Simulation summary

Zr2Ni (Pnma); r2SCAN; mean interband ε2 from 800 to 2500 nm 38
Zr3NiPtAuZn3 (P-6); r2SCAN; mean interband ε2 from 800 to 2500 nm 31
Ba3Al2Ge2 (C2/m); r2SCAN; mean interband ε2 from 800 to 2500 nm 14
TaPt5Cu2 (I4/mmm); r2SCAN; mean interband ε2 from 800 to 2500 nm 42
La2RuGe (P2_1/m); r2SCAN; mean interband ε2 from 800 to 2500 nm 40
TaNbVRu (P4mm); r2SCAN; mean interband ε2 from 800 to 2500 nm 50
Ca5Sn4 (C2/m); r2SCAN; mean interband ε2 from 800 to 2500 nm 10
Mg3PtAg2 (P-3m1); r2SCAN; mean interband ε2 from 800 to 2500 nm 28
YRhGe (Cmcm); r2SCAN; mean interband ε2 from 800 to 2500 nm 25
La3Ir2Cu2Si4 (Immm); r2SCAN; mean interband ε2 from 800 to 2500 nm 23
TiIr (Amm2); r2SCAN; mean interband ε2 from 800 to 2500 nm 36
BaPd2AuP (P4/nmm); r2SCAN; mean interband ε2 from 800 to 2500 nm 22
CaMg2PtAl3Ge2 (Amm2); r2SCAN; mean interband ε2 from 800 to 2500 nm 15
Ca2ScPt4Ge3 (P-4m2); r2SCAN; mean interband ε2 from 800 to 2500 nm 34
BaCuSb2 (Cmcm); r²SCAN+rVV10; mean interband ε2 from 800 to 2500 nm 12
Ca2PaIr2 (C2/c); r2SCAN; mean interband ε2 from 800 to 2500 nm 27